Simulation summary

According to r2SCAN+rVV10//rev-vdW-DF2, CH₃/Al-terminated Al₃Ti(110) with an F precoverage of 15.0 nm⁻² (simulation cell of 1.4 nm² in the surface plane) (remark: the same calculation in rev-vdW-DF2 missed its lab check on clean surfaces; the surface itself rearranges; the layer rearranges into a lower form than its reference; may include a further rebuilding of the surface) has an adsorption energy ΔE_ads (exothermic negative) of -2.65 eV and a coverage-induced change in adsorption energy from the clean surface (positive if weaker) of -0.89 eV.
According to ωB97M-V/SMD//B3LYP-D4 with no outer waters, the aqueous conversion of [Cu(C5HF6O2)(H2O)4]⁺ (octahedral, doublet, ligand bound by 2 carbonyl O) to [Cu(C5HF6O2)(H2O)3]⁺ (square pyramidal, doublet, ligand bound by 2 carbonyl O) (balanced by liquid water; ligand, in any protonation state: hexafluoroacetylacetonate) (remark: not checked against measurements) has a Gibbs energy change under standard-state conditions at 25 °C of 4.2 kJ mol⁻¹.
According to PBEsol, the band of the Si-H stretch of SiH bonded to three Si (the lower in wavenumber of 2 such; one mode per cell) at the reacting site after the step SiH3CH3(g) → SiH3* + CH3* (at two bonded surface atoms (bare Si and bare Si)) on H-terminated Si(110) (apart from the reaction site) (lateral cell size 1.3 nm²) (remark: the product may have lower forms) has a harmonic vibrational frequency of 2076 cm-1.
According to r2SCAN, a freestanding (100) thin film (t = 1.24 nm) of CoSi₂ (space group Fm3̄m, No. 225) (9 atomic layers thick, Si-terminated top and bottom, top side covered with 7.1 ordered O adatoms per nm²) (remark: not checked against measurements; magnetic here, unlike the bulk, perhaps spuriously) has an oxygen adsorption energy ΔE_ads per adatom (referenced to ½ O₂, negative if favorable, without zero-point correction) of -3.38 eV.